{"compound": "Sb4S2TeSeI4", "space_group": "Pm", "system": "+3.6% shear strain between [010] and [100]", "method": "PBE+D4", "electron effective mass [m_e]": 0.31}
{"compound": "WMo3Se3Te5", "space_group": "P3m1", "method": "GGA-PBE", "electron effective mass [m_e]": 0.69}
{"compound": "hexagonal AlYSc2O6", "space_group": "P-6m2, #187", "method": "GGA-PBEsol", "electron effective mass [m_e]": 0.62}
{"compound": "tetragonal V4SrCs2O12", "space_group": "P4/mmm, #123", "method": "GGA-PBEsol", "electron effective mass [m_e]": 2.20}
{"compound": "rhombohedral lithium metaarsenate", "space_group": "R-3c, #167", "system": "biaxially strained by +1% in the (0001) plane", "method": "GGA-PBEsol", "electron effective mass [m_e]": 0.41}
{"compound": "Ba2LaTaO6", "space_group": "R-3", "system": "-0.75% uniaxial strain along [0001]", "method": "GGA-PBE", "electron effective mass [m_e]": 0.80}
{"compound": "cubic BiPb2ScO6", "space_group": "Fm-3m, #225", "system": "in the ScPb2TaO6 lattice", "method": "GGA-PBE", "electron effective mass [m_e]": 0.41}
{"compound": "monoclinic MoSSe", "space_group": "Cm, #8", "system": "biaxially strained by -3.6% in the (100) plane", "method": "GFN1-xTB (tight binding)", "remark": "doubtful", "electron effective mass [m_e]": 0.79}
{"compound": "orthorhombic HfAl2PbO6", "space_group": "Imm2, #44", "method": "WC", "electron effective mass [m_e]": 1.12}
{"compound": "tetragonal Hf2CaPbO6", "space_group": "P4/mmm, #123", "system": "P = 3 GPa", "method": "GGA-PBEsol", "electron effective mass [m_e]": 0.62}
{"compound": "rhombohedral yttrium orthoaluminate", "space_group": "R3, #146", "method": "GGA-PBEsol", "electron effective mass [m_e]": 0.58}
{"compound": "hexagonal ZrSiC2", "space_group": "P63mc, #186", "system": "biaxially strained by +1.2% in the (0001) plane", "method": "GGA-PBEsol", "electron effective mass [m_e]": 0.48}
{"compound": "hexagonal magnesium oxide", "space_group": "P63mc, #186", "method": "r²SCAN", "electron effective mass [m_e]": 0.36}
{"compound": "tetragonal GeSi5N8", "space_group": "I-4, #82", "method": "GFN1-xTB (tight binding)", "electron effective mass [m_e]": 0.93}
{"compound": "orthorhombic Ga2ScN3", "space_group": "Imm2, #44", "method": "rVV10", "electron effective mass [m_e]": 0.30}
{"compound": "cubic aluminum fluoride", "system": "(001) biaxial strain, ε∥ = +2%, ε⊥ = 0", "method": "r2SCAN+D3(BJ)", "electron effective mass [m_e]": 0.55}